First-principles data

hydroxyl-covered β-Ga2O3(010) slab with 5.8 terminal and 5.8 bridging OH per nm² of surface, C atom (in C2H5O; bonded to 3 H and C) of the adsorbed product of the step OH* + EtOH → OEt* + H2O, adsorbed at an areal density of 0.73/nm²
functional: r2SCAN+rVV10
remark: the product may have lower forms
d(C–H): 1.09 Å
internuclear distance of the carbon-carbon bond: 1.52 Å
Δz above the uppermost heavy atom of the adsorbate-free surface: 1.0 Å

bare bixbyite In2O3(111), C atom (bonded to 3 H and Si; C-Si 1.86 Å) of intact adsorbed SiMe3(NMe2), coverage 0.56 per nm²
functional: r2SCAN+rVV10
d(C–H): 1.09 Å
Δz above the uppermost heavy atom of the adsorbate-free surface: 2.2 Å

hydroxylated monoclinic HfO2(001), with 7.6 bridging OH per nm², C atom (bonded to H and 2 C; one of 3 alike) of intact adsorbed pyridine, coverage 0.95 per nm²
functional: r2SCAN+rVV10
d(C–H): 1.08 Å
shortest C–C bond length: 1.38 Å
upper end of the C–C bond-length range: 1.39 Å
Δz above the uppermost heavy atom of the adsorbate-free surface: 3.1 Å

bare Cu2O (111) substrate, C atom (in C2H5; bonded to 3 H and C) of reacted ZnEt2 (split into C2H5Zn (on Cu and O) and C2H5O (with O from the slab, with no bond to the surface)), adsorbed at an areal density of 0.81/nm²
functional: r2SCAN+rVV10
remark: another termination may be more stable; the surface is metastable, as it has a lower form; includes a rearrangement of the slab; other products may be lower
d(C–H): 1.09 Å
internuclear distance of the carbon-carbon bond: 1.51 Å
Δz above the uppermost heavy atom of the adsorbate-free surface: 3.5 Å